Calculated properties

crystal	system	method	remark	result
amorphous ternary oxide containing indium and zinc in a mole ratio of 1 to 2	O atom (neighbours Zn at 1.94 Å (which has 4 O), Zn at 2.03 Å (3 O), In at 2.11 Å (5 O), Zn at 2.22 Å (5 O); 3.25 Å from the defect) at an O vacancy (charge 0; the missing O was bonded to 3 In and 2 Zn; nearest metals Zn at 1.6 Å, In at 1.9 Å, In at 2.4 Å, Zn at 2.4 Å and In at 2.7 Å), 1 eV line broadening, absolute energy scale set by the measured peak of ZnO	r2SCAN with half a core hole	such values missed their lab check; a learned potential made the glass; includes a lasting rearrangement of the glass	onset of the O K-edge absorption (where the cross-section reaches 0.25 Mb) 531.20 eV; centroid of the O K-edge absorption (over 528 to 548 eV) 538.64 eV; peak energy of the O K-edge absorption (1st of 3 peaks) 534.6 eV; peak energy of the O K-edge absorption (2nd of 3 peaks) 537.7 eV; peak energy of the O K-edge absorption (3rd of 3 peaks) 542.6 eV
amorphous ternary oxide containing indium and gallium in a mole ratio of 3 to 1	O atom (neighbours In at 2.11 Å (which has 6 O), In at 2.12 Å (6 O), In at 2.14 Å (6 O), In at 2.34 Å (6 O)), quenched structure 3, no defects, broadening of 1 eV, energy axis shifted so the ZnO peak matches experiment	r2SCAN with a full core hole	such values missed their lab check; a learned potential made the glass	onset of the O K-edge absorption (where the cross-section reaches 0.25 Mb) 531.74 eV; centroid of the O K-edge absorption (over 528 to 548 eV) 538.37 eV; peak energy of the O K-edge absorption (1st of 3 peaks) 533.5 eV; peak energy of the O K-edge absorption (2nd of 3 peaks) 537.1 eV; peak energy of the O K-edge absorption (3rd of 3 peaks) 539.9 eV
amorphous ternary oxide containing gallium and zinc in a mole ratio of 2 to 1	O atom (neighbours Ga at 1.85 Å (which has 5 O), Ga at 1.86 Å (4 O), Zn at 2.05 Å (5 O)), quenched structure 3, no defects, broadening of 1 eV, energy axis shifted so the ZnO peak matches experiment	r2SCAN with a full core hole	such values missed their lab check; a learned potential made the glass	onset of the O K-edge absorption (where the cross-section reaches 0.25 Mb) 532.48 eV; centroid of the O K-edge absorption (over 528 to 548 eV) 538.66 eV; peak energy of the O K-edge absorption (1st of 3 peaks) 534.6 eV; peak energy of the O K-edge absorption (2nd of 3 peaks) 537.6 eV; peak energy of the O K-edge absorption (3rd of 3 peaks) 545.4 eV
low-density amorphous structure of InGaZnO4 at 5.53 grams per cubic centimetre	O atom (neighbours Zn at 1.96 Å (which has 4 O), In at 2.05 Å (6 O), In at 2.07 Å (6 O)), quenched structure 8, no defects, broadening of 1 eV, energy axis shifted so the ZnO peak matches experiment	r2SCAN with half a core hole	such values missed their lab check; a learned potential made the glass	onset of the O K-edge absorption (where the cross-section reaches 0.25 Mb) 531.15 eV; centroid of the O K-edge absorption (over 528 to 548 eV) 538.44 eV; peak energy of the O K-edge absorption (1st of 3 peaks) 533.7 eV; peak energy of the O K-edge absorption (2nd of 3 peaks) 538.0 eV; peak energy of the O K-edge absorption (3rd of 3 peaks) 540.4 eV
a-InGaZnO (In:Ga:Zn = 2:1:3)	O atom (neighbours Ga at 1.87 Å (which has 4 O), Ga at 1.92 Å (4 O), Zn at 2.00 Å (4 O); 1.8 Å from the defect) at an O vacancy (charge +2; the missing O was bonded to 1 In, 1 Ga and 2 Zn; nearest metals Zn at 2.2 Å, Ga at 2.3 Å, Zn at 2.4 Å, In at 2.6 Å and Zn at 3.4 Å), 1 eV line broadening, absolute energy scale set by the measured peak of ZnO	r2SCAN with a full core hole	such values missed their lab check; a learned potential made the glass	onset of the O K-edge absorption (where the cross-section reaches 0.25 Mb) 532.29 eV; centroid of the O K-edge absorption (over 528 to 548 eV) 538.48 eV; peak energy of the O K-edge absorption (1st of 2 peaks) 534.0 eV; peak energy of the O K-edge absorption (2nd of 2 peaks) 538.2 eV
amorphous Ga-Zn oxide (Ga:Zn = 1:2)	O atom (neighbours Ga at 1.82 Å (which has 4 O), Zn at 1.91 Å (4 O), Zn at 1.97 Å (4 O)), defect-free, quenched sample 6, 1 eV broadening, energy scale calibrated to ZnO's measured peak	r2SCAN with half a core hole	such values missed their lab check; a learned potential made the glass	onset of the O K-edge absorption (where the cross-section reaches 0.25 Mb) 532.36 eV; centroid of the O K-edge absorption (over 528 to 548 eV) 538.91 eV; peak energy of the O K-edge absorption (1st of 2 peaks) 536.9 eV; peak energy of the O K-edge absorption (2nd of 2 peaks) 541.3 eV
a-InGaZnO (In:Ga:Zn = 10:1:1)	O atom (neighbours Zn at 1.86 Å (which has 4 O), In at 2.08 Å (6 O), In at 2.14 Å (4 O); 2.7 Å from the defect) at an O vacancy (charge 0; the missing O was bonded to 2 In, 1 Ga and 1 Zn; nearest metals In at 1.4 Å, Ga at 1.7 Å, In at 2.5 Å, Zn at 2.6 Å and In at 3.5 Å), 1 eV line broadening, absolute energy scale set by the measured peak of ZnO	r2SCAN with a full core hole	such values missed their lab check; a learned potential made the glass	onset of the O K-edge absorption (where the cross-section reaches 0.25 Mb) 531.33 eV; centroid of the O K-edge absorption (over 528 to 548 eV) 538.45 eV; peak energy of the O K-edge absorption (1st of 3 peaks) 533.0 eV; peak energy of the O K-edge absorption (2nd of 3 peaks) 535.2 eV; peak energy of the O K-edge absorption (3rd of 3 peaks) 538.1 eV
a-InGaZnO (In:Ga:Zn = 1:3:2)	O atom (neighbours Ga at 1.82 Å (which has 4 O), Ga at 1.89 Å (5 O), Zn at 1.97 Å (5 O)), quenched structure 6, no defects, broadening of 1 eV, energy axis shifted so the ZnO peak matches experiment	LAK with a full core hole on r2SCAN geometries	such values missed their lab check; a learned potential made the glass	onset of the O K-edge absorption (where the cross-section reaches 0.25 Mb) 532.29 eV; centroid of the O K-edge absorption (over 528 to 548 eV) 539.15 eV; peak energy of the O K-edge absorption (1st of 3 peaks) 534.6 eV; peak energy of the O K-edge absorption (2nd of 3 peaks) 539.4 eV; peak energy of the O K-edge absorption (3rd of 3 peaks) 542.9 eV
amorphous ternary oxide containing indium and gallium in a mole ratio of 1 to 5	O atom (neighbours Ga at 1.84 Å (which has 4 O), Ga at 1.85 Å (4 O), Ga at 1.97 Å (5 O)), quenched structure 1, no defects, broadening of 1 eV, energy axis shifted so the ZnO peak matches experiment	r2SCAN with half a core hole	such values missed their lab check; a learned potential made the glass	onset of the O K-edge absorption (where the cross-section reaches 0.25 Mb) 533.03 eV; centroid of the O K-edge absorption (over 528 to 548 eV) 539.53 eV; peak energy of the O K-edge absorption (1st of 2 peaks) 536.1 eV; peak energy of the O K-edge absorption (2nd of 2 peaks) 540.0 eV
amorphous ternary oxide containing gallium and zinc in a mole ratio of 1 to 5	O atom (of a hydroxyl; neighbours Zn at 2.01 Å (which has 4 O), Zn at 2.05 Å (4 O), Zn at 2.16 Å (4 O); H at 1.002 Å; 1.0 Å from the defect) at interstitial H (charge +1; as a hydroxyl; nearest metals Zn at 2.3 Å, Zn at 2.3 Å, Zn at 2.4 Å, Zn at 2.6 Å and Zn at 2.9 Å), 1 eV line broadening, absolute energy scale set by the measured peak of ZnO	r2SCAN with half a core hole	such values missed their lab check; a learned potential made the glass	onset of the O K-edge absorption (where the cross-section reaches 0.25 Mb) 533.72 eV; centroid of the O K-edge absorption (over 528 to 548 eV) 539.90 eV; peak energy of the O K-edge absorption (1st of 3 peaks) 536.0 eV; peak energy of the O K-edge absorption (2nd of 3 peaks) 540.4 eV; peak energy of the O K-edge absorption (3rd of 3 peaks) 544.8 eV
non-crystalline In2O3	O atom (neighbours In at 2.13 Å (which has 5 O), In at 2.13 Å (5 O), In at 2.26 Å (6 O), In at 2.27 Å (6 O)), quenched structure 5, no defects, broadening of 1 eV, energy axis shifted so the ZnO peak matches experiment	LAK with a full core hole on r2SCAN geometries	such values missed their lab check; a learned potential made the glass	onset of the O K-edge absorption (where the cross-section reaches 0.25 Mb) 531.78 eV; centroid of the O K-edge absorption (over 528 to 548 eV) 538.29 eV; peak energy of the O K-edge absorption (1st of 3 peaks) 533.4 eV; peak energy of the O K-edge absorption (2nd of 3 peaks) 535.5 eV; peak energy of the O K-edge absorption (3rd of 3 peaks) 537.3 eV
a-InGaZnO (In:Ga:Zn = 2:3:1)	O atom (neighbours Zn at 2.06 Å (which has 5 O), In at 2.14 Å (5 O), In at 2.17 Å (6 O), In at 2.30 Å (6 O)), quenched structure 8, no defects, broadening of 1 eV, energy axis shifted so the ZnO peak matches experiment	LAK with a full core hole on r2SCAN geometries	such values missed their lab check; a learned potential made the glass	onset of the O K-edge absorption (where the cross-section reaches 0.25 Mb) 531.75 eV; centroid of the O K-edge absorption (over 528 to 548 eV) 538.05 eV; peak energy of the O K-edge absorption (1st of 3 peaks) 533.5 eV; peak energy of the O K-edge absorption (2nd of 3 peaks) 538.8 eV; peak energy of the O K-edge absorption (3rd of 3 peaks) 542.5 eV
amorphous In-Ga oxide (In:Ga = 1:2)	O atom (neighbours Ga at 1.88 Å (which has 5 O), In at 2.16 Å (5 O), In at 2.20 Å (5 O), Ga at 2.20 Å (5 O); 1.39 Å from the defect) at an O vacancy (charge 0; the missing O was bonded to 2 In and 2 Ga; nearest metals In at 1.8 Å, Ga at 2.1 Å, Ga at 2.1 Å, In at 2.6 Å and Ga at 3.3 Å), 1 eV broadening, energy scale calibrated to ZnO's measured peak	LAK with a full core hole on r2SCAN geometries	such values missed their lab check; a learned potential made the glass	onset of the O K-edge absorption (where the cross-section reaches 0.25 Mb) 532.02 eV; centroid of the O K-edge absorption (over 528 to 548 eV) 538.42 eV; peak energy of the O K-edge absorption (1st of 3 peaks) 533.4 eV; peak energy of the O K-edge absorption (2nd of 3 peaks) 534.9 eV; peak energy of the O K-edge absorption (3rd of 3 peaks) 539.9 eV
amorphous ternary oxide containing gallium and zinc in a mole ratio of 5 to 1	O atom (neighbours Ga at 1.83 Å (which has 4 O), Ga at 1.90 Å (3 O), Zn at 1.99 Å (4 O); 3.01 Å from the defect) at an O vacancy (charge 0; the missing O was bonded to 2 Ga and 1 Zn; nearest metals Ga at 1.6 Å, Ga at 1.8 Å, Zn at 2.5 Å, Ga at 3.0 Å and Ga at 3.3 Å), 1 eV line broadening, absolute energy scale set by the measured peak of ZnO	r2SCAN with a full core hole	such values missed their lab check; a learned potential made the glass	onset of the O K-edge absorption (where the cross-section reaches 0.25 Mb) 531.94 eV; centroid of the O K-edge absorption (over 528 to 548 eV) 538.88 eV; peak energy of the O K-edge absorption (1st of 3 peaks) 534.8 eV; peak energy of the O K-edge absorption (2nd of 3 peaks) 540.7 eV; peak energy of the O K-edge absorption (3rd of 3 peaks) 544.4 eV
amorphous ternary oxide containing indium and zinc in a mole ratio of 1 to 1	O atom (neighbours Zn at 2.03 Å (which has 4 O), Zn at 2.03 Å (4 O), In at 2.12 Å (5 O), In at 2.21 Å (5 O)), quenched structure 7, no defects, broadening of 1 eV, energy axis shifted so the ZnO peak matches experiment	LAK with a full core hole on r2SCAN geometries	such values missed their lab check; a learned potential made the glass	onset of the O K-edge absorption (where the cross-section reaches 0.25 Mb) 531.28 eV; centroid of the O K-edge absorption (over 528 to 548 eV) 538.31 eV; peak energy of the O K-edge absorption (1st of 4 peaks) 532.3 eV; peak energy of the O K-edge absorption (2nd of 4 peaks) 534.7 eV; peak energy of the O K-edge absorption (3rd of 4 peaks) 537.6 eV; peak energy of the O K-edge absorption (4th of 4 peaks) 543.4 eV
amorphous ternary oxide containing indium and gallium in a mole ratio of 1 to 1	O atom (of a hydroxyl; neighbours In at 2.11 Å (which has 5 O), In at 2.12 Å (6 O); H at 0.973 Å; 0.97 Å from the defect) at interstitial H (charge +1; as a hydroxyl; nearest metals In at 2.7 Å, In at 2.7 Å, In at 2.8 Å, Ga at 3.0 Å and Ga at 3.4 Å), 1 eV line broadening, absolute energy scale set by the measured peak of ZnO	r2SCAN with a full core hole	such values missed their lab check; a learned potential made the glass	onset of the O K-edge absorption (where the cross-section reaches 0.25 Mb) 533.19 eV; centroid of the O K-edge absorption (over 528 to 548 eV) 539.50 eV; peak energy of the O K-edge absorption (1st of 2 peaks) 534.7 eV; peak energy of the O K-edge absorption (2nd of 2 peaks) 538.6 eV
amorphous In-Ga-Zn oxide (In:Ga:Zn = 5:1:3)	O atom (of a hydroxyl; neighbours Zn at 2.20 Å (which has 5 O), In at 2.25 Å (6 O), In at 2.32 Å (5 O), In at 2.46 Å (6 O); H at 0.975 Å; 0.98 Å from the defect) at interstitial H (charge +1; as a hydroxyl; nearest metals Zn at 2.6 Å, In at 2.6 Å, In at 2.7 Å, In at 2.7 Å and In at 2.8 Å), 1 eV broadening, energy scale calibrated to ZnO's measured peak	r2SCAN with a full core hole	such values missed their lab check; a learned potential made the glass	onset of the O K-edge absorption (where the cross-section reaches 0.25 Mb) 533.41 eV; centroid of the O K-edge absorption (over 528 to 548 eV) 539.27 eV; peak energy of the O K-edge absorption (1st of 2 peaks) 536.8 eV; peak energy of the O K-edge absorption (2nd of 2 peaks) 539.2 eV
a-InGaZnO (In:Ga:Zn = 3:2:1)	mean spectrum of 8 random O atoms, quenched structure 1, no defects, broadening of 1 eV, energy axis shifted so the ZnO peak matches experiment	r2SCAN with a full core hole	such values missed their lab check; a learned potential made the glass	onset of the O K-edge absorption (where the cross-section reaches 0.25 Mb) 531.58 eV; centroid of the O K-edge absorption (over 528 to 548 eV) 538.50 eV; peak energy of the O K-edge absorption (1st of 2 peaks) 533.6 eV; peak energy of the O K-edge absorption (2nd of 2 peaks) 537.1 eV
amorphous ternary oxide containing indium and zinc in a mole ratio of 5 to 1	O atom (neighbours Zn at 1.85 Å (which has 4 O), In at 2.04 Å (5 O), In at 2.04 Å (6 O)), quenched structure 4, no defects, broadening of 1 eV, energy axis shifted so the ZnO peak matches experiment	r2SCAN with half a core hole	such values missed their lab check; a learned potential made the glass	onset of the O K-edge absorption (where the cross-section reaches 0.25 Mb) 531.58 eV; centroid of the O K-edge absorption (over 528 to 548 eV) 538.79 eV; peak energy of the O K-edge absorption (1st of 2 peaks) 535.0 eV; peak energy of the O K-edge absorption (2nd of 2 peaks) 537.4 eV
a-InGaZnO (In:Ga:Zn = 4:1:1)	O atom (neighbours Ga at 1.86 Å (which has 4 O), Ga at 1.95 Å (4 O), Zn at 2.05 Å (4 O), In at 2.26 Å (6 O)), quench 7, defect-free, rearranged to lower energy, 1 eV broadening, energies calibrated to expt. ZnO peak	r2SCAN with a full core hole	such values missed their lab check; a learned potential made the glass	onset of the O K-edge absorption (where the cross-section reaches 0.25 Mb) 532.74 eV; centroid of the O K-edge absorption (over 528 to 548 eV) 538.79 eV; peak energy of the O K-edge absorption (1st of 2 peaks) 534.6 eV; peak energy of the O K-edge absorption (2nd of 2 peaks) 539.2 eV
non-crystalline Ga2O3	O atom (of a hydroxyl; neighbours Ga at 1.85 Å (which has 4 O), Ga at 1.93 Å (5 O); H at 1.021 Å; 1.02 Å from the defect) at interstitial H (charge +1; as a hydroxyl; nearest metals Ga at 2.3 Å, Ga at 2.3 Å, Ga at 2.5 Å, Ga at 2.5 Å and Ga at 3.1 Å), 1 eV line broadening, absolute energy scale set by the measured peak of ZnO	LAK with a full core hole on r2SCAN geometries	such values missed their lab check; a learned potential made the glass	onset of the O K-edge absorption (where the cross-section reaches 0.25 Mb) 533.62 eV; centroid of the O K-edge absorption (over 528 to 548 eV) 540.19 eV; peak energy of the O K-edge absorption (1st of 4 peaks) 534.7 eV; peak energy of the O K-edge absorption (2nd of 4 peaks) 539.4 eV; peak energy of the O K-edge absorption (3rd of 4 peaks) 541.0 eV; peak energy of the O K-edge absorption (4th of 4 peaks) 545.5 eV
amorphous ternary oxide containing gallium and zinc in a mole ratio of 1 to 1	O atom (neighbours Ga at 1.92 Å (which has 4 O), Ga at 1.93 Å (4 O), Zn at 2.08 Å (4 O), Ga at 2.18 Å (5 O)), quenched structure 3, no defects, broadening of 1 eV, energy axis shifted so the ZnO peak matches experiment	LAK with a full core hole on r2SCAN geometries	such values missed their lab check; a learned potential made the glass	onset of the O K-edge absorption (where the cross-section reaches 0.25 Mb) 533.19 eV; centroid of the O K-edge absorption (over 528 to 548 eV) 538.20 eV; peak energy of the O K-edge absorption (1st of 2 peaks) 535.0 eV; peak energy of the O K-edge absorption (2nd of 2 peaks) 537.2 eV
a-InGaZnO (In:Ga:Zn = 1:4:1)	mean spectrum of 8 random O atoms, quenched structure 1, no defects, broadening of 1 eV, energy axis shifted so the ZnO peak matches experiment	LAK with a full core hole on r2SCAN geometries	such values missed their lab check; a learned potential made the glass	onset of the O K-edge absorption (where the cross-section reaches 0.25 Mb) 532.63 eV; centroid of the O K-edge absorption (over 528 to 548 eV) 538.59 eV; peak energy of the O K-edge absorption (the only peak) 534.9 eV
a-InGaZnO (In:Ga:Zn = 1:3:6)	O atom (neighbours Zn at 1.89 Å (which has 4 O), Zn at 1.89 Å (4 O), In at 2.02 Å (5 O)), quenched structure 7, no defects, broadening of 1 eV, energy axis shifted so the ZnO peak matches experiment	LAK with a full core hole on r2SCAN geometries	such values missed their lab check; a learned potential made the glass	onset of the O K-edge absorption (where the cross-section reaches 0.25 Mb) 531.55 eV; centroid of the O K-edge absorption (over 528 to 548 eV) 538.42 eV; peak energy of the O K-edge absorption (1st of 2 peaks) 536.6 eV; peak energy of the O K-edge absorption (2nd of 2 peaks) 540.0 eV